Bi2InGaO6 in P-6m2, #187 by DFT (PBE) → theoretical band gap 1.34 eV